Calculated properties

Q: What does r2SCAN+rVV10 give for BaAg2SnS4 in No. 121?
A: The {001} Wulff area fraction is 24.7 %.

Q: What does r2SCAN+rVV10 give for chalcopyrite cadmium germanium arsenide?
A: The {001} Wulff area fraction is 0.0 %.

Q: What does r2SCAN+rVV10 give for chalcopyrite copper gallium selenide?
A: The {001} Wulff area fraction is 0.0 %.

Task: estimate the r2SCAN+rVV10 result for K4ZrS4 in No. 137.
Answer: {001} Wulff area fraction 1.3 %

Task: estimate the r2SCAN+rVV10 result for CuHg2GaSe4 in No. 121.
Answer: {001} Wulff area fraction 20.3 %

Q: What does r²SCAN give for ZrCd in P4/nmm?
A: The {001} Wulff area fraction is 27.9 %.

Q: What does r2SCAN+rVV10 give for Li2HgSnTe4 in No. 121 (remark: with most of the surface rearranged)?
A: The {001} Wulff area fraction is 11.2 %.

Q: What does r2SCAN+rVV10 give for Zn2SnGeP4 in No. 82?
A: The {001} Wulff area fraction is 3.1 %.

Task: estimate the r2SCAN+rVV10 result for AgGaTe2 in I-42d.
Answer: {001} Wulff area fraction 0.0 %

Q: What does r2SCAN+rVV10 give for SnGe3 in No. 115?
A: The {001} Wulff area fraction is 0.1 %.

Q: What does r²SCAN give for Ruddlesden–Popper Sr3Ti2O7?
A: The {001} Wulff area fraction is 40.4 %.

Task: estimate the r²SCAN result for Hf8Zr2NiSb5 in No. 97.
Answer: {001} Wulff area fraction 0.5 %

Task: estimate the r²SCAN result for TbCu2Ga2 in No. 129.
Answer: {001} Wulff area fraction 1.1 %

Task: estimate the r2SCAN+rVV10 result for stannite Cu2HgSnSe4 in No. 121.
Answer: {001} Wulff area fraction 20.8 %

Q: What does r²SCAN give for HfCd in No. 129?
A: The {001} Wulff area fraction is 24.3 %.

Q: What does r2SCAN+rVV10 give for In2BiAs in I-42d?
A: The {001} Wulff area fraction is 2.4 %.

Task: estimate the r2SCAN+rVV10 result for chalcopyrite ZnGeP2 in I-42d.
Answer: {001} Wulff area fraction 1 %

Q: What does r2SCAN+rVV10 give for Lu5Pd2Bi in No. 140?
A: The {001} Wulff area fraction is 14 %.

Task: estimate the r2SCAN+rVV10 result for CuZn2GaTe4 in I-42m.
Answer: {001} Wulff area fraction 2.3 %

Task: estimate the r²SCAN result for ThRuAsN in No. 129.
Answer: {001} Wulff area fraction 10 %

Task: estimate the r2SCAN+rVV10 result for Ba2AgO2Cl2 in No. 139.
Answer: {001} Wulff area fraction 51.7 %

Task: estimate the r²SCAN result for CuBS2 in No. 122.
Answer: {001} Wulff area fraction 0.0 %

Task: estimate the r²SCAN result for AcIr2Ga2 in P4/nmm.
Answer: {001} Wulff area fraction 2.1 %

Task: estimate the r2SCAN+rVV10 result for Li2Ti2Sb2O in No. 139.
Answer: {001} Wulff area fraction 49.5 %